Computed values

4H-Ag (P63/mmc) by r2SCAN -> average DOS within approximately ±0.2 eV of the Fermi level 0.264 states/eV per atom, ⟨vF⟩ 14.40 10⁵ m/s
Co2Mn3 (C2/c) by r2SCAN -> average DOS within approximately ±0.2 eV of the Fermi level 1.299 states/eV per atom
CuNiCo (P3m1) by LDA -> average DOS within approximately ±0.2 eV of the Fermi level 1.102 states/eV per atom, ⟨vF⟩ 2.908 10⁵ m/s, spin polarisation near the Fermi level -66.41 %, largest atomic spin magnetic moment 1.571 Bohr magnetons
Ga2Ti (Cmmm) by r²SCAN-L -> average DOS within approximately ±0.2 eV of the Fermi level 0.404 states/eV per atom
NiTa7 (I4/mmm), at 1.5 GPa by LDA -> average DOS within approximately ±0.2 eV of the Fermi level 0.742 states/eV per atom
Sn3NiEu (I4mm), +0.8% biaxial strain in the (001) plane by PBEsol -> average DOS within approximately ±0.2 eV of the Fermi level 0.630 states/eV per atom, spin polarisation near the Fermi level 44.23 %, largest atomic spin magnetic moment 6.567 Bohr magnetons, E_strain 1.012 meV per atom, average in-plane normal stress (+ tensile, − compressive) 0.894 GPa
Ni6CuGe (P-6m2), +3% uniaxial strain along [1-100] by PBEsol -> average DOS within approximately ±0.2 eV of the Fermi level 1.263 states/eV per atom, spin polarisation near the Fermi level -42.68 %, largest atomic spin magnetic moment 0.257 Bohr magnetons, E_strain 5.794 meV per atom, uniaxial stress (+ tensile, − compressive) 5.721 GPa
W (Fd-3m), +0.75% biaxial strain in the (001) plane by HSE06 -> average DOS within approximately ±0.2 eV of the Fermi level 0.853 states/eV per atom
W2TaS4Se2 (P3m1) by LDA -> average DOS within approximately ±0.2 eV of the Fermi level 0.306 states/eV per atom
CoRuTi2Sb2 (R3m), on the lattice of Ti2FeCoSb2 by HSE06 -> average DOS within approximately ±0.2 eV of the Fermi level 0.558 states/eV per atom
CdIr3V2 (P4/mmm) by PBEsol -> average DOS within approximately ±0.2 eV of the Fermi level 0.946 states/eV per atom
Pd5Co (R32), -3% biaxial strain in the (0001) plane by r2SCAN (remark: doubtful: the cells may be in different spin or electronic states, so their differences needn't come from the stated change) -> average DOS within approximately ±0.2 eV of the Fermi level 1.095 states/eV per atom, spin polarisation near the Fermi level -65.05 %, largest atomic spin magnetic moment 2.320 Bohr magnetons